Simulation summary

## Nb₃CrS₆ in P6₃22, hexagonal, Vac_Nb[0] (site 1 of 2), 40 atoms per supercell, pure elements as reference
SevenNet-0 (machine-learned potential) results
formation enthalpy: 4.20 eV

## aluminium nitride, Hᵢ[0], 48-atom host supercell, Al-rich regime
PBEsol results
formation enthalpy: 2.67 eV

## Sn₂RbKO₃ in R3̄m, rhombohedral, Vac_K[0], 28 atoms per supercell, pure elements as reference
PET-OMat-S (machine-learned potential) results
formation enthalpy: 1.94 eV

## alpha-tin(II) selenide, Vac_Sn[0], 32-atom host supercell, Se-rich regime
MACE-MPA-0 (machine-learned potential) results
remark: doubtful: it includes the strain energy of another functional's geometry
formation enthalpy: 0.41 eV

## Nb₂ZrHfO₈ in P422, tetragonal, Vac_Nb[0], 24 atoms per supercell, pure elements as reference
MACE-MPA-0 (machine-learned potential) results
formation enthalpy: 2.64 eV

## SrFe2As2 in I4/mmm, neutral As-on-Fe antisite, 25-atom cell, from the pure elements
PBE results
remark: doubtful
formation enthalpy: 2.16 eV

## Ga₃InTeSe₃ in P3m1, trigonal, Vac_Ga[0] (next to 1 Ga and 3 Se), -0.75% biaxial epitaxial strain on (0001) (ordered-phase indexing), 32-atom simulation cell, elemental phases as reference
PBE results
remark: doubtful: it includes the strain energy of another functional's geometry
formation enthalpy: 1.13 eV

## SnTiS₃Se in P3m1, trigonal, Snᵢ[0], 24 atoms per supercell, pure elements as reference
r2SCAN results
remark: doubtful: it includes the strain energy of another functional's geometry
formation enthalpy: 1.29 eV

## molybdenum monophosphide in P3m1, trigonal, Pᵢ[0], 36-atom host supercell, P-rich regime
LDA results
remark: doubtful: it includes the strain energy of another functional's geometry
formation enthalpy: 4.13 eV

## ZnMgSr₄N₄ in Cmmm, orthorhombic, Vac_N[0] (next to 1 Mg), 30 atoms per supercell, pure elements as reference
PET-OMat-S (machine-learned potential) results
formation enthalpy: 0.89 eV

## BiSb₃SeTe₅ in Cm, monoclinic, Sb_Te[0] (site 3 of 5), 30 atoms per supercell, pure elements as reference
PET-MAD-S 1.6+D3(BJ) (machine-learned potential) results
formation enthalpy: 0.79 eV

## Al₂GaN₃ in Cm, monoclinic, Al_Ga[0] (site 1 of 2), 36 atoms per supercell, pure elements as reference
PBE results
formation enthalpy: -1.93 eV

## VTiCN in P4/mmm, tetragonal, Va_N[0], 32 atoms per supercell, pure elements as reference
PBEsol results
formation enthalpy: 2.58 eV

## Cd3ZnS4 in P-43m, neutral Cd vacancy, 32-atom cell, from the pure elements
MACE-MPA-0 (machine-learned potential) results
formation enthalpy: 2.53 eV

## WMo3Te8 in Pmm2, neutral Mo vacancy (site 2 of 3), 24-atom cell, from the pure elements
PET-OMat-S (machine-learned potential) results
remark: doubtful: it includes the strain energy of another functional's geometry
formation enthalpy: 2.79 eV

## GaInO₃ in R32, rhombohedral, Ga_In[0], 40 atoms per supercell, pure elements as reference
PET-OMat-S (machine-learned potential) results
formation enthalpy: -0.57 eV

## W₄S₅Se₃ in Cm, monoclinic, Vac_Se[0] (site 2 of 3), 24 atoms per supercell, pure elements as reference
r2SCAN results
remark: doubtful: it includes the strain energy of another functional's geometry
formation enthalpy: 2.87 eV

## Zr2N2O in P21/m, neutral O vacancy, 40-atom cell, from the pure elements
SevenNet-l3i5+D3(BJ) (machine-learned potential) results
formation enthalpy: 3.96 eV

## cubic spinel germanium(IV) nitride, Vac_N[0], 28-atom host supercell, N-rich regime
PBEsol results
formation enthalpy: 2.37 eV

## β-AlGaO₃ in C2/m, monoclinic, Al_Ga[0], 30 atoms per supercell, pure elements as reference
PBE+D3(BJ) results
remark: doubtful: it includes the strain energy of another functional's geometry
formation enthalpy: -2.88 eV

## AlGa₂InO₆ in R3, rhombohedral, Vac_In[0], 40 atoms per supercell, pure elements as reference
PBE results
formation enthalpy: 7.42 eV

## In₈TeSSe₆ in Cm, monoclinic, Teᵢ[0], 32 atoms per supercell, pure elements as reference
PBE+D3(BJ) results
formation enthalpy: 1.30 eV

## AlBNP in P6̄m2, hexagonal, B_P[0], +1.5% biaxial epitaxial strain on (0001) (ordered-phase indexing), 48-atom simulation cell, elemental phases as reference
MACE-MPA-0 (machine-learned potential) results
remark: doubtful: it includes the strain energy of another functional's geometry
formation enthalpy: 1.68 eV

## ZrMoS3Te in P3m1, neutral Zr-on-Mo antisite, 24-atom cell, from the pure elements
PBE+D3(BJ) results
formation enthalpy: -1.63 eV

## Mo₃TaS₈ in P6̄m2, hexagonal, Ta_Mo[0] (site 1 of 2), 36 atoms per supercell, pure elements as reference
PET-OMat-S (machine-learned potential) results
remark: doubtful: it includes the strain energy of another functional's geometry
formation enthalpy: -0.43 eV

## WMoSi4 in Cmmm, neutral Si vacancy (next to 3 Mo, 5 Si and 2 W), 48-atom cell, from the pure elements
r2SCAN results
formation enthalpy: 2.76 eV

## Ge2SiN4 in Cc, neutral Ge vacancy (site 1 of 2), 28-atom cell, from the pure elements
PET-OMat-S (machine-learned potential) results
formation enthalpy: 7.83 eV

## LiSbBr4 in R-3m, neutral Sb-on-Li antisite, 24-atom cell, from the pure elements
PET-OMat-S+D3(BJ) (machine-learned potential) results
formation enthalpy: 0.50 eV

## MoAsI in P6₃mc, hexagonal, I_Mo[0], 24 atoms per supercell, pure elements as reference
PET-MAD-S 1.6 (machine-learned potential) results
remark: doubtful: it includes the strain energy of another functional's geometry
formation enthalpy: 3.17 eV

## NiCoSi₄ in Pmmn, orthorhombic, Co_Ni[0], 24 atoms per supercell, pure elements as reference
SevenNet-0 (machine-learned potential) results
formation enthalpy: -0.30 eV

## B₂AsSb in R3m, rhombohedral, Vac_B[0] (next to 3 As and 1 Sb), 28 atoms per supercell, pure elements as reference
revPBE+D3(BJ) results
remark: doubtful: it includes the strain energy of another functional's geometry
formation enthalpy: 1.72 eV

## NbSbO₅ in Cc, monoclinic, Vac_O[0] (next to 2 Sb), 28 atoms per supercell, pure elements as reference
rSCAN results
remark: doubtful: it includes the strain energy of another functional's geometry
formation enthalpy: 2.68 eV